First-principles data

DFT (r2SCAN) gives O'3-sodium nickel oxide in C2/m (-1.5% biaxial strain in the (001) plane) a net magnetic moment μ of 0.2 μB/atom.
hybrid DFT (HSE06) predicts that Mn5Fe2Ni7 in P4/mmm has a net magnetic moment μ of 2.4 μB/atom.
v2-sregTM gives RhRb3O4 in I4/mmm (-1% uniaxial strain along [100]) a net magnetic moment μ of 0.2 μB/atom.
N12 gives a two-dimensional (2D) nanosheet of NpSO5 (+2.4% biaxial strain in its plane) a net magnetic moment μ of 0.1 μB/atom.
DFT (LDA) predicts that Mo7Mn in P4/mmm has a net magnetic moment μ of 0.0 μB/atom.
WC predicts that CoAg2Ru2 in R3m (spins up-up-down) has a net magnetic moment μ of 0.1 μB/atom.
In experiments on GaCo2Fe (Fm-3m) at ambient pressure, the saturation moment per atom is 1.3 μB (low temperature compared to Tc, SQUID magnetometry). BEEF-vdW predicts that L21 GaCo2Fe (at 1.5 GPa) has a net magnetic moment μ of 1.3 μB/atom.
LDA+U predicts that Ba2FeTaO6 (barium iron tantalate) in Fm-3m (spins parallel) has a net magnetic moment μ of 0.5 μB/atom.
DFT (r2SCAN) gives PtVTa5Sb in Pmm2 a net magnetic moment μ of 0.3 μB/atom.
DFT (PBEsol) predicts that Mn2HfSr3O9 in P-3m1 has a net magnetic moment μ of 0.0 μB/atom.
hybrid DFT (HSE06) predicts that Pt3VS8 in C2/m has a net magnetic moment μ of 0.1 μB/atom.
rVV10 predicts that IrMnO4 in P2/m (-2% biaxial strain in the (100) plane) has a net magnetic moment μ of 0.4 μB/atom.
BEEF-vdW gives CdPt2Cr in P4/mmm a net magnetic moment μ of 0.0 μB/atom.
DFT (r2SCAN) gives CrV2TiN4 in P2/m (remark: doubtful) a net magnetic moment μ of 0.4 μB/atom.
WC gives NiCoFeV in Pmmm (on the lattice of VFeCoAg) (remark: doubtful) a net magnetic moment μ of 0.5 μB/atom.
hybrid DFT (HSE06) gives CrNbHfN3 in C2/c a net magnetic moment μ of 0.5 μB/atom.